Crystal & Space group & Method & Calculated bandgap energy [eV] \\
\hline
Ru5Al6 & Immm, #71 & DFT-r2SCAN & 0.0 \\
V7Se12 & C2/m, #12 & DFT-HSE06 & 0.0 \\
Cs2TcICl5 & I4mm, #107 & r²SCAN+rVV10 & 1.8 \\
Ni3Sb(PO4)4 & Pm, #6 & DFT-HSE06 & 0.3 \\
Na3Cm2(BO3)3 & Amm2, #38 & DFT-r2SCAN & 3.5 \\
RbKSn2Sb2 & P3m1, #156 & r²SCAN+rVV10 & 0.6 \\
La3TcO6(BO3) & P63 & DFT-HSE06 & 2.5 \\
RbMnGeBr5 & C2/c & DFT-HSE06 & 3.2 \\
AgSBr & C2/m, #12 & r²SCAN+rVV10 & 0.0 \\
TlPbRhF6 & P-31c, #163 & DFT-HSE06 & 3.9 \\
Pd6GeSi2 & P-62m, #189 & DFT-r2SCAN & 0.0 \\
Cs3AlP2 & P21/c, #14 & DFT-HSE06 & 1.8 \\
CuSnF6 & C2/c, #15 & DFT-HSE06 & 4.4 \\
MnNi4Au & F-43m, #216 & DFT-r2SCAN & 0.0 \\
La4BiNSe2 & Cmcm, #63 & DFT-HSE06 & 0.0 \\
CuAsS2 & Pna21, #33 & DFT-HSE06 & 1.1 \\
PbCoPuO6 & P-31c, #163 & DFT-HSE06 & 2.3 \\
Cs3At2Br & P-3m1, #164 & DFT-HSE06 & 4.2 \\
K2LiNpS4 & P2/m, #10 & DFT-HSE06 & 1.7 \\
Rh2PdPt & P4mm, #99 & DFT-HSE06 & 0.0 \\
SrPdPtGa5 & Imm2, #44 & DFT-r2SCAN & 0.0 \\
LaBiS3 & P21/c, #14 & DFT-HSE06 & 2.3 \\
Y4AsP3 & Cmmm, #65 & DFT-r2SCAN & 0.0 \\
C20H20N4 & P-1, #2 & DFT-HSE06 & 3.8 \\